When gaseous SiOF2⁻ (doublet, anion of: difluorooxosilicon) is calculated with ωB97X-D3(BJ), the zero point energy (ZPE) is 0.225 eV. When gaseous BCl2(OMe)⁻ (doublet, anion of: dichloro(methoxy)borane) is calculated with ωB97X-D3(BJ) (remark: the ion is at best metastable), the zero point energy (ZPE) is 1.289 eV, the lowest harmonic vibrational frequency is 85 cm⁻¹ and the highest harmonic vibrational frequency is 3083 cm⁻¹. When gaseous IrClBr3 (name: tribromochloroiridium) is calculated with ωB97X-D3(BJ) (remark: a ground state's spin is unsure), the zero point energy (ZPE) is 0.098 eV, the lowest harmonic vibrational frequency is 40 cm⁻¹ and the highest harmonic vibrational frequency is 399 cm⁻¹. We ran ωB97X-D3(BJ) on gaseous Rh(EtCp)(C2H4)2⁻ (doublet, anion of: (ethylcyclopentadienyl)bis(ethylene)rhodium) (remark: the ion is at best metastable) and found that its zero point energy (ZPE) is 6.668 eV. When gaseous Nb(NMe2)4⁻ (singlet, anion of: tetrakis(dimethylamido)niobium) is calculated with ωB97X-D3(BJ) (remark: a ground state's spin is unsure; the ion is at best metastable), the zero point energy (ZPE) is 8.758 eV. We ran ωB97X-D3(BJ) on gaseous AlMe3(NMe3) (name: trimethyl(trimethylamine)aluminium) and found that its zero point energy (ZPE) is 6.307 eV. We ran ωB97X-D3(BJ) on gaseous Ta(NEt2)⁻ (quartet, anion of: (diethylamido)tantalum) and found that its zero point energy (ZPE) is 3.745 eV. We ran ωB97X-D3(BJ) on gaseous Ta(NEt2)2⁻ (triplet, anion of: bis(diethylamido)tantalum) (remark: a ground state's spin is unsure) and found that its zero point energy (ZPE) is 7.500 eV. When gaseous PdCpF⁻ (doublet, anion of: (cyclopentadienyl)fluoropalladium) is calculated with ωB97X-D3(BJ), the zero point energy (ZPE) is 2.261 eV. When gaseous GeCl(NMe2)2⁺ (singlet, cation of: chlorobis(dimethylamido)germanium) is calculated with ωB97X-D3(BJ), the zero point energy (ZPE) is 4.598 eV. We ran ωB97X-D3(BJ) on gaseous MnO(OH)2⁺ (triplet, cation of: dihydroxooxomanganese) (remark: a ground state's spin is unsure) and found that its zero point energy (ZPE) is 0.786 eV, its lowest harmonic vibrational frequency is 69 cm⁻¹ and its highest harmonic vibrational frequency is 3757 cm⁻¹. We ran ωB97X-D3(BJ) on gaseous YCl3(NCMe)⁻ (doublet, anion of: (acetonitrile)trichloroyttrium) and found that its zero point energy (ZPE) is 1.301 eV. When gaseous Sn(dmamp)⁻ (triplet, rearranged, anion of: (1-dimethylamino-2-methyl-2-propoxo)tin) is calculated with ωB97X-D3(BJ), the zero point energy (ZPE) is 5.404 eV. We ran ωB97X-D3(BJ) on gaseous AgI⁻ (doublet, anion of: silver monoiodide) and found that its zero point energy (ZPE) is 0.009 eV and its harmonic frequency is 147 cm⁻¹. When gaseous Hf(NH2)2(NMe2) (name: diamido(dimethylamido)hafnium) is calculated with ωB97X-D3(BJ), the zero point energy (ZPE) is 3.526 eV. We ran ωB97X-D3(BJ) on gaseous W(CO)3(PH3) (name: tricarbonyl(phosphine)tungsten) and found that its zero point energy (ZPE) is 1.449 eV. When gaseous GeCl4(NHMe2) (name: tetrachloro(dimethylamine)germanium) is calculated with ωB97X-D3(BJ), the zero point energy (ZPE) is 2.801 eV. We ran ωB97X-D3(BJ) on gaseous RuO2(OH)2 (name: dihydroxodioxoruthenium) and found that its zero point energy (ZPE) is 0.981 eV, its lowest harmonic vibrational frequency is 232 cm⁻¹ and its highest harmonic vibrational frequency is 3843 cm⁻¹. We ran ωB97X-D3(BJ) on gaseous WSF4⁻ (doublet, anion of: tetrafluorosulfidotungsten) and found that its zero point energy (ZPE) is 0.271 eV, its lowest harmonic vibrational frequency is 91 cm⁻¹ and its highest harmonic vibrational frequency is 638 cm⁻¹. We ran ωB97X-D3(BJ) on gaseous NiF⁻ (triplet, anion of: nickel monofluoride) (remark: a ground state's spin is unsure) and found that its zero point energy (ZPE) is 0.029 eV and its harmonic frequency is 465 cm⁻¹. We ran ωB97X-D3(BJ) on gaseous NiCl2(AsH3) (name: (arsine)dichloronickel) and found that its zero point energy (ZPE) is 0.744 eV, its lowest harmonic vibrational frequency is 44 cm⁻¹ and its highest harmonic vibrational frequency is 2359 cm⁻¹. When gaseous HfF4(PMe3)⁻ (doublet, anion of: tetrafluoro(trimethylphosphine)hafnium) is calculated with ωB97X-D3(BJ) (remark: the ion is at best metastable), the zero point energy (ZPE) is 3.294 eV. We ran ωB97X-D3(BJ) on gaseous POBr3 (name: tribromooxophosphorus) and found that its zero point energy (ZPE) is 0.228 eV, its lowest harmonic vibrational frequency is 118 cm⁻¹ and its highest harmonic vibrational frequency is 1339 cm⁻¹. We ran ωB97X-D3(BJ) on gaseous CoCl3⁻ (quartet, anion of: cobalt trichloride) and found that its zero point energy (ZPE) is 0.082 eV.